Simulation summary

Task: estimate the PBEsol result for a 2-atom rhenium nucleus on the clean RuAl(110) surface (lowest-energy non-flat-lying structure).
Answer: minimum intra-cluster Re-Re bond length 2.24 Å, minimum distance to surface Ru atoms 2.37 Å, net atomic charge summed over the cluster, Bader method -0.45 e, ms of the cluster (Hirshfeld, net) 2.6 μB and adhesion energy of the cluster to the support, without cluster relaxation energy (positive = attractive) 6.00 eV

Task: estimate the r2SCAN+rVV10 result for Re_2 adsorbed on pristine β-Si3N4(0001) (lowest in energy among the flat-lying isomers) (remark: the flat form may be barely stable, or a saddle; the surface is metastable, as it has a lower form).
Answer: minimum intra-cluster Re-Re bond length 2.26 Å, minimum distance to surface N atoms 1.90 Å, net atomic charge summed over the cluster, Bader method 0.76 e, ms of the cluster (Hirshfeld, net) 0.6 μB and adhesion energy of the cluster to the support, without cluster relaxation energy (positive = attractive) 8.70 eV

Task: estimate the r2SCAN+rVV10 result for a 3-atom Re cluster on Si(111), with one CH3 on each top Si atom (lowest flat-lying form) (remark: the flat form may be barely stable, or a saddle).
Answer: minimum intra-cluster Re-Re bond length 2.15 Å, minimum distance to surface H atoms 3.19 Å, net atomic charge summed over the cluster, Bader method 0.06 e, ms of the cluster (Hirshfeld, net) 1.2 μB and adhesion energy of the cluster to the support, without cluster relaxation energy (positive = attractive) 0.44 eV

Task: estimate the r2SCAN+rVV10 result for adsorbed Re cluster of size n = 5 on an isolated MoS2 monolayer with a 1/16 fraction of S vacancies in its top S plane (lowest-energy non-flat-lying structure).
Answer: minimum intra-cluster Re-Re bond length 2.34 Å, minimum distance to surface S atoms 2.32 Å, net atomic charge summed over the cluster, Bader method 1.23 e, ms of the cluster (Hirshfeld, net) 0.5 μB and adhesion energy of the cluster to the support, without cluster relaxation energy (positive = attractive) 9.77 eV